When dual cation-doped m-Hf0.5Zr0.5O2 (P21/c) with Gd on 6.25% and Ti on 3.12% of cation sites and charge-compensating vacancies on 1.56% of O sites (σ = 0, single SQS configuration, Zr15Hf14Gd2TiO63) is calculated with r2SCAN+rVV10 (remark: not checked against measurements), the ΔE vs. Pca2_1 is -31.4 meV per formula unit.
We ran r2SCAN+rVV10 on rutile-phase TiO2 containing 1 Sc and 1 P in place of Ti atoms per 8 formula units (lowest-energy configuration in the search, zero-stress geometry, symmetry Cm, a ≤ b along the parent rutile axes) (remark: not checked against measurements; undoped rutile TiO2 comes out much too soft; includes local shifts around the defects) and found that its mean Ti polar displacement along the a axis is 0.030 Å, its site-averaged Ti polar displacement δb is 0.030 Å and its average c-axis polar displacement of titanium atoms is 0.029 Å.
We ran r²SCAN on an O atom (bonded to 3 In and 1 Zn; 3.17 Å from the defect) at an O vacancy holding one H (charge +1; as H on metal; the missing O was bonded to 3 In and 1 Ga; nearest metals Ga at 1.9 Å, In at 2.2 Å, In at 2.4 Å, In at 2.6 Å and Zn at 3.3 Å) in low-density non-crystalline InGaZnO4 (mass density 5.53 g/cm³) (remark: such values missed their lab check; a learned potential made the glass; includes a lasting rearrangement of the glass) and found that its C_Q(¹⁷O) is -1.58 MHz and its asymmetry parameter η of the electric field gradient tensor is 0.20.
We ran r2SCAN+rVV10 on In(acac)3 adsorbed on bare bixbyite In2O3(111) (undissociated, 0.56 molecules/nm²) (remark: partly dissociated, with a bond stretched by over 18%) and found that its sum of the net atomic Bader charges over the adsorbate is -0.04 e and its change in vacuum level on adsorption is -1.15 eV.
We ran r2SCAN+rVV10 on the reaction Si-CH3 + H2O → Si-OH + CH4 of one molecule with one Si-CH3 bond in OSG (SiCOH) with one methyl group per Si atom (modeled as Si22C22O33H66) (product configuration for scission of one 1.84 Å bond selected as typical, originally with 3 O and 1 C on the attacked Si and 3 H and 1 Si on the outgoing C, whose other bonds lay at 111°, 111° and 111° to it) (remark: the glass is a bond-switching model) and found that its attacked-Si Bader charge is 3.27 e and its net Bader charge on the reacting molecule's O is -1.47 e.
We ran ωB97X-D3(BJ) on gaseous PtH(SiH3)(acac)2 (acac: acetylacetonate) and found that its electric dipole magnitude is 3.11 D.
We ran r2SCAN with HSE06 band edges on Re on Zr's site in monoclinic ZrO2 (P21/c) (remark: spin-orbit coupling matters here, and is left out; less sure for a partly filled d or f shell; the host's gap may be too narrow) and found that its (3+/2+) level relative to the valence band maximum is 1.49 eV, its (3+/2+) level's depth below the conduction band minimum is 3.71 eV, its (2+/+) level relative to the valence band maximum is 2.00 eV, its (2+/+) level's depth below the conduction band minimum is 3.20 eV, its (+/0) level relative to the valence band maximum is 3.05 eV and its (+/0) level's depth below the conduction band minimum is 2.16 eV.
When an O atom (bonded to 2 In and 1 Ga at 1.82 to 2.14 Å) in amorphous In-Ga-Zn-O (In:Ga:Zn = 3:2:1) (pristine, quenched model 1) is calculated with r2SCAN with semicore states (remark: such values missed their lab check; a learned potential made the glass), the C_Q(¹⁷O) is 5.10 MHz.
We ran r²SCAN on Y on Mg's site in rutile MgF2 (P42/mnm) (remark: this charge state isn't settled) and found that its Y–F nearest-neighbour bond length for charge 0 is 2.18 Å and its magnitude of the Y displacement from its lattice site for defect charge 0 is 0.00 Å.
When an O atom (bonded to 1 Ga and 3 Zn; 3.40 Å from the defect) at interstitial H (charge +1; as a hydroxyl; nearest metals Zn at 2.4 Å, Zn at 2.4 Å, Zn at 2.5 Å, Zn at 2.7 Å and Zn at 2.8 Å) in amorphous In-Ga-Zn-O (In:Ga:Zn = 1:1:4) is calculated with LAK on r2SCAN geometries (remark: such values missed their lab check; a learned potential made the glass), the C_Q(¹⁷O) is -3.77 MHz.
We ran r2SCAN-D4/SMD//B3LYP-D4 on the aqueous process that converts HBr + Al(OH)2(NHAl(OH)2(H2O))(H2O) to Al(OH)2(NH2)(H2O) + AlBr(OH)2(H2O) (1 mol dm⁻³ in pure water, undissociated forms, no explicit solvent) (remark: checked against only a few measurements) and found that its Gibbs free energy change for the reaction at 25 °C is -67.1 kJ mol⁻¹.
We ran r2SCAN ΔSCF on r2SCAN+rVV10 geometries on an O atom (in H2HfO2; bonded to H and Hf, and to Hf of the surface) of the adsorbed product of the step O-H* + O-Hf(OH)3* → (O)2Hf(OH)2* + H2O (earlier: HfCl4 binds at O-H and loses Cl as HCl, then H2O replaces the grafted group's Cl with OH, releasing HCl (three times)) on hydroxylated m-HfO2(-111) with terminal and bridging OH coverages of 2.3 and 2.3 nm⁻² (0.76 nm⁻² coverage) (remark: not checked against measurements; the product may have lower forms) and found that its O 1s XPS peak shift in binding energy, referenced to O with 2 bonded H neighbours in H2O vapour is -2.55 eV, its O 1s BE shift, initial-state part (reference: O bonded to 2 H in gas-phase H2O) is 0.70 eV and its final-state effect on the O 1s core-electron binding energy shift from O bonded to 2 H in gaseous H2O is -3.25 eV.
When magnesium on a niobium site at a coherent twin boundary (CTB) on (112) in cubic Nb (Im-3m, no. 229) (with an in-plane translation away from the ideal structure) is calculated with r²SCAN, the Bader charge on Mg at the site closest to the fault plane is 1.50 e, the nearest-neighbor distance of Mg on the site nearest the fault plane is 2.883 Å, the Bader charge of Mg far from the fault is 1.50 e, the shortest bond length of Mg in the bulk-like region away from the fault is 2.924 Å and the relaxation volume far from the fault is 1.5 Å³.
We ran ωB97X-D3(BJ) on gaseous RuOF4 (name: tetrafluorooxoruthenium) and found that its net Hirshfeld charge on the Ru atom is 1.00 e, its net Hirshfeld charge on the O atom is -0.11 e and its Hirshfeld partial charge on each fluorine atom is -0.22 e.
When SiI* + H* → HI* + Si* on NbSi2 (10-12), Si-terminated surface is calculated with rev-vdW-DF2 (remark: not checked against measurements; a pose with a barely broken bond is lower), the reaction energy with each species adsorbed separately is 1.52 eV.
We ran PBEsol + Kubo-Greenwood on Si lattice sites left vacant at random in tetragonal WSi2 (I4/mmm, no. 139) (concentration 9% on the silicon sublattice, 5.8 per 100 sites overall, frozen ions, orientationally averaged) (remark: not checked against measurements; the host has few or slow carriers, so it may be off severalfold) and found that its ρ0 is 152 uOhm cm and its residual resistivity per unit defect concentration is 26 μΩ cm per % of sites.
We ran r2SCAN+rVV10 on Si replacing P in InP and found that its unpaired electron count at charge 0 is 1, its unpaired electron count at charge -1 is 0.0 and its μ_Si in the PAW sphere at defect charge state q = 0 is 0.08 μB.
When the reaction SiO* → O* + Si* on Si-terminated hexagonal MoSi2(10-11) is calculated with RPBE//rev-vdW-DF2 (remark: not checked against measurements), the reaction energy with each species adsorbed separately is -0.44 eV.
When an In atom (bonded to 6 O; 3.65 Å from the defect) at interstitial H (charge -1; as a hydroxyl; nearest metals Zn at 2.3 Å, Zn at 2.5 Å, Zn at 2.6 Å, In at 2.7 Å and Zn at 3.0 Å) in a-InZnO (In:Zn = 1:3) is calculated with HSE06 on r2SCAN geometries (remark: such values missed their lab check, which had only other elements; a learned potential made the glass; it may ionize in a larger cell; metals trap two of the electrons, and in HSE06 such forms are almost never as stable as charge +1), the QCC C_Q for In-115 is 197 MHz.
We ran B3LYP-D4/C-PCM with no outer waters on [Pt(NH3)2(H2O)2]²⁺(aq) (square planar, spin multiplicity 1) and found that its d(O–H) of the most positively charged hydrogen is 0.975 Å, its vibrational ZPE is 343.3 kJ mol⁻¹ and its CN of Pt is 4.
When the gas-phase oxidative addition of H2 to Ru(C6H6) to form RuH2(C6H6) is calculated with ωB97X-D3(BJ), the product H-H distance (bond broken in the reaction) is 1.86 Å, the residual Mayer bond order of the cleaved H-H bond in the product is 0.03, the newly formed Ru–H bond distance in the product is 1.60 Å, the product Mayer bond order for the newly created Ru–H bond is 0.90 and the Hirshfeld (stockholder) charge of ruthenium in the product is 0.26 e.
When the reaction PH3 → PH2* + H* (with the H going to the surface's O, opening one of the surface's Si-O bonds) on dried amorphous SiO2, with strained, exposed Si and 1.4 free OH per nm² (1.45 nm² cell, gas at 10 Pa) is calculated with transition-state theory on optB88-vdW//r2SCAN+rVV10 (remark: r2SCAN+rVV10 missed its lab check on sticking probabilities; one patch of a glass that a learned potential made; the product can fall back, so it assumes a further step that takes 1 s; the slab has a lower form), the log10 of the net turnover frequency in s⁻¹ at 150 °C, neglecting competing reactions is -2.7, the log10 of the net turnover frequency in s⁻¹ at 250 °C, neglecting competing reactions is -2.1, the log10 of the net turnover frequency in s⁻¹ at 350 °C, neglecting competing reactions is -2.9 and the log10 of the net turnover frequency in s⁻¹ at 450 °C, neglecting competing reactions is -4.0.
When orthorhombic LaNi2In (Pmma, no. 51) (crystal structure from r2SCAN, cell edges b, a, c in order of increasing length) is calculated with LAK, the ballistic conductance per unit area across the (001) plane is 0.371 ×10¹⁵ S/m², the ballistic conductance per unit area across the (100) plane is 0.462 ×10¹⁵ S/m², the ballistic conductance per unit area across the (010) plane is 0.451 ×10¹⁵ S/m², the ballistic conductance per unit area across the (110) plane is 0.459 ×10¹⁵ S/m², the ballistic conductance per unit area across the (101) plane is 0.415 ×10¹⁵ S/m² and the ballistic conductance per unit area across the (011) plane is 0.457 ×10¹⁵ S/m².
When F trapped at a vacancy of Ta in TaN (P-6m2) is calculated with RPBE on rescaled r2SCAN geometries (remark: not checked against measurements), the base-10 logarithm of the number of vacancies per host atom needed to bind half of the fluorine atoms at 100 °C is -47.2, the base-10 logarithm of the number of vacancies per host atom needed to bind half of the fluorine atoms at 400 °C is -26.6 and the base-10 logarithm of the number of vacancies per host atom needed to bind half of the fluorine atoms at 800 °C is -17.0.
We ran HSE06 on r2SCAN geometries on an added In atom in a-Si3N4 (charge state q = +2, electron chemical potential at midgap, average over the cells' most stable sites) (remark: not checked against measurements; a learned potential made the glass; the guest binds to a flaw of the glass in some cells; the glass settled further in some cells) and found that its solution energy with a gas-phase In atom as reference is 0.28 eV.
When gaseous MnCl(CO)4⁺ (sextet, cation of: tetracarbonylchloromanganese) is calculated with ωB97X-D3(BJ), the zero-point vibrational energy (ZPVE) is 0.782 eV.
When the aqueous cleavage of the Si-Ge bond of SiF3-GeH3 (a cluster model of SiGe) by F⁻ (3 further explicit waters, etchant at 1 mol/L, associative path) is calculated with ωB97M-V/C-PCM//B3LYP-D4 (remark: this method missed its lab check; ωB97M-V's barriers for Ge and SiGe are far above those from measured etch rates), the Δ‡G at 25 °C (greatest increase from the reactants or any preceding local minimum) is 52.5 kJ mol⁻¹ and the per-bond log10 TST rate (rate in s⁻¹) for 1 M etchant at T = 25 °C is 3.6.
We ran rev-vdW-DF2 on an ordered monolayer of the amine C6H7N (R-NH2 → RNH2*, R = phenyl) on clean (001) surface of monoclinic WO3 (packing density 1.84 molecules/nm², 1 per supercell) (remark: this kind of calculation missed its lab check) and found that its monolayer thickness (top atom of the uncoated surface to top atom of the molecules, excluding H) is 2.8 Å.
We ran transition-state theory on r2SCAN+rVV10 with PBEsol's prefactor on a single Rh adatom on W(211) (remark: this method missed its lab check on barriers; the program warned about an electronic state; the slab's magnetism may be an artefact) and found that its site-to-site jump frequency per path along the easiest direction at 25 °C is 1500 s⁻¹, its site-to-site jump frequency per path along the easiest direction at 100 °C is 100000 s⁻¹, its site-to-site jump frequency per path along the easiest direction at 250 °C is 1.2e+07 s⁻¹ and its site-to-site jump frequency per path along the easiest direction at 400 °C is 1.8e+08 s⁻¹.
When the elementary step CH3CH(CH3)N* + * → CH3C(CH3)N* + H* on NiSi2(111) with Si termination is calculated with r2SCAN+rVV10//rev-vdW-DF2 (remark: the same calculation in rev-vdW-DF2 missed its lab check), the reaction barrier measured from the adsorbed reactant is 0.45 eV.
We ran B2GP-PLYP-D3(BJ)//ωB97X-D3(BJ) on the gas-phase dissociative ionization e⁻ + Sc(MeCp)3 → Sc(MeCp)2 + MeCp⁺ + 2 e⁻ (remark: not checked against measurements; a ground state's spin is unsure) and found that its thermodynamic threshold (T = 0 K) is 11.19 eV.
We ran ωB97M-V/SMD//B3LYP-D4 with no outer waters on the aqueous conversion of [Zr(C2H4NO2)2(OH)2(H2O)] (capped octahedral, singlet, ligand bound by 2 amine N and 2 carboxyl O) to [Zr(C2H4NO2)(C2H5NO2)(OH)3] (octahedral, singlet, ligand bound by 1 amine N and 2 carboxyl O, protonated at amine N) (balanced by liquid water; ligand, in any protonation state: glycinate) (remark: not checked against measurements) and found that its change in standard Gibbs free energy at 25 °C is 5.2 kJ mol⁻¹.